* Rb2Mg3Te4 in Pm: r2SCAN+rVV10 mass density 3.90 g/cm³, energy above the lowest-energy combination of other phases 17 meV atom⁻¹, cohesive energy per atom 3.07 eV per atom
* trigonal As2 Ga1 Ge2 Li1 Si5 in P31m: r2SCAN+rVV10 mass density 3.64 g/cm³, energy above the lowest-energy combination of other phases 37 meV atom⁻¹, cohesive energy per atom 4.07 eV per atom
* hexagonal O3 Ra1 V1 in P63/mmc: r²SCAN mass density 7.93 g/cm³, energy above the lowest-energy combination of other phases 91 meV atom⁻¹, cohesive energy per atom 5.81 eV per atom, N(EF) 0.24 per eV per atom
* monoclinic O6 Si2 W1 in C2/c: r2SCAN+U mass density 5.02 g/cm³
* rock-salt TlBr in Fm-3m: r²SCAN mass density 6.32 g/cm³, energy above the lowest-energy combination of other phases -179 meV atom⁻¹, cohesive energy per atom 2.68 eV per atom; vs experimental value: TlBr (B2, Pm-3m): density 7.557 g/cm³; TlBr (Pm-3m): cohesive energy 2.4 eV per atom
* orthorhombic tantalum oxide phosphate in Imm2: r²SCAN mass density 5.89 g/cm³, cohesive energy per atom 6.43 eV per atom
* orthorhombic Ge6 Nb2 Zr1 in C222: r²SCAN mass density 7.85 g/cm³, energy above the lowest-energy combination of other phases 45 meV atom⁻¹, cohesive energy per atom 5.05 eV per atom, N(EF) 0.21 per eV per atom
* LiPd2Ag2 in P63/mmc: r²SCAN mass density 9.42 g/cm³, energy above the lowest-energy combination of other phases 39 meV atom⁻¹, cohesive energy per atom 3.29 eV per atom, N(EF) 0.35 per eV per atom
* monoclinic Al1 Cs1 Te2 in C2/c: r²SCAN mass density 4.28 g/cm³, energy above the lowest-energy combination of other phases -102 meV atom⁻¹, cohesive energy per atom 3.23 eV per atom
* Rb3Po4O12 in Im-3m: r²SCAN mass density 7.12 g/cm³, energy above the lowest-energy combination of other phases 84 meV atom⁻¹, cohesive energy per atom 3.41 eV per atom, N(EF) 0.12 per eV per atom
* tetragonal Ge4 O4 Se6 Si1 in I-4: r²SCAN mass density 3.30 g/cm³, energy above the lowest-energy combination of other phases 54 meV atom⁻¹, cohesive energy per atom 4.22 eV per atom
* W2Si3As3S4 in P-6: r2SCAN+rVV10 mass density 5.24 g/cm³, energy above the lowest-energy combination of other phases 23 meV atom⁻¹, cohesive energy per atom 4.89 eV per atom